Computed values

| Formula | Functional | Nearest-neighbour Ti_ads–Si_surf distance [angstrom] | Shortest adsorbate-surface Ti-Ti bond length [angstrom] | Nearest-neighbour C_ads–Si_surf distance [angstrom] | d_max(Ti-C) within the adsorbate [angstrom] | Longest C–C bond in the adsorbed species [angstrom] |
|---|---|---|---|---|---|---|
| Ti(cyclo[CCHCHCHCH]) adsorbed on Si-terminated C49-TiSi2(021) (axes a < c < b) | rev-vdW-DF2 | 2.43 | 2.92 | 1.89 | 2.37 | 1.45 |